[r²SCAN+U] orthorhombic thorium plutonium fluoride ThPu2F11 (space group No. 72): magnitude of the spin contribution to the plutonium magnetic moment in the presence of SOC = 3.79 μ_B, net spin moment μS from a spin-orbit calculation = 8.68 μB per formula unit
[r2SCAN] monoclinic lanthanum cerium uranium nitride La3Ce2UN6 (space group No. 12): magnitude of the spin contribution to the cerium magnetic moment in the presence of SOC = 0.57 μ_B, magnitude of the spin contribution to the uranium magnetic moment in the presence of SOC = 0.61 μ_B
[r2SCAN] monoclinic NpSe2O6 (space group No. 14): magnitude of the spin contribution to the neptunium magnetic moment in the presence of SOC = 2.48 μ_B, net spin moment μS from a spin-orbit calculation = 2.86 μB per formula unit
[r2SCAN] tetragonal intermetallic NiRhPt (space group No. 107): magnitude of the spin contribution to the nickel magnetic moment in the presence of SOC = 1.03 μ_B, magnitude of the spin contribution to the rhodium magnetic moment in the presence of SOC = 0.92 μ_B, magnitude of the spin contribution to the platinum magnetic moment in the presence of SOC = 0.32 μ_B, net spin moment μS from a spin-orbit calculation = 2.17 μB per formula unit
[r²SCAN+rVV10] trigonal strontium mercury protactinium chloride SrHgPaCl6 (space group No. 163): magnitude of the spin contribution to the protactinium magnetic moment in the presence of SOC = 0.86 μ_B, net spin moment μS from a spin-orbit calculation = 0.93 μB per formula unit
[r²SCAN+U+rVV10] monoclinic cobalt titanium iodide CoTiI6 (space group No. 12): magnitude of the spin contribution to the cobalt magnetic moment in the presence of SOC = 2.58 μ_B
[r²SCAN+U] rhombohedral rubidium lanthanum plutonium oxide Rb4La3PuO8 (space group No. 166): magnitude of the spin contribution to the plutonium magnetic moment in the presence of SOC = 4.27 μ_B, net spin moment μS from a spin-orbit calculation = 4.85 μB per formula unit
[r2SCAN] tetragonal intermetallic Mg3VIr4 (space group No. 123): magnitude of the spin contribution to the vanadium magnetic moment in the presence of SOC = 0.55 μ_B
[r2SCAN] orthorhombic intermetallic Fe2Pt3 (space group No. 43): magnitude of the spin contribution to the iron magnetic moment in the presence of SOC = 3.35 μ_B, magnitude of the spin contribution to the platinum magnetic moment in the presence of SOC = 0.40 μ_B, net spin moment μS from a spin-orbit calculation = 7.67 μB per formula unit
[r2SCAN] monoclinic CrRaTeO6 (space group No. 5): magnitude of the spin contribution to the chromium magnetic moment in the presence of SOC = 1.64 μ_B
[r2SCAN] triclinic lithium rhenium oxide Li6ReO6 (space group No. 2): magnitude of the spin contribution to the rhenium magnetic moment in the presence of SOC = 0.41 μ_B, net spin moment μS from a spin-orbit calculation = 0.96 μB per formula unit
[r²SCAN+U] triclinic sodium iron tin fluoride Na2FeSnF6 (space group No. 1): magnitude of the spin contribution to the iron magnetic moment in the presence of SOC = 3.46 μ_B, net spin moment μS from a spin-orbit calculation = 4.00 μB per formula unit